DFT results

Q: What does r²SCAN+rVV10 give for a free-standing (101) film of 12 cation layers cut from polar orthorhombic (Pca21) ZrO2 (polar axis c, bare, faces named by its polarization as cut) (remark: not checked against measurements; the film left that phase as it relaxed, and what it became depends on the search)?
A: The out-of-plane distance between metal-ion layers 7 and 8, numbered from the positively poled face is 1.581 Å, the out-of-plane distance between metal-ion layers 8 and 9, numbered from the positively poled face is 2.088 Å, the out-of-plane distance between metal-ion layers 9 and 10, numbered from the positively poled face is 1.527 Å and the out-of-plane distance between metal-ion layers 11 and 12, numbered from the positively poled face is 1.333 Å.

Task: estimate the r²SCAN+rVV10 result for a free-standing HfO2 slab (parent phase: tetragonal P42/nmc, orientation: (112), cation layers: 8) (indices for (a, b, c) = (3.6, 3.6, 5.2) Å, 1 NH3(ads) per 36 Å² on each side) (remark: not checked against measurements; it may have no barrier to the lower form; sensitive to the arrangement of H; only metastable).
Answer: out-of-plane distance between metal-ion layers 7 and 8, numbered from the termination with the higher vacuum level 1.649 Å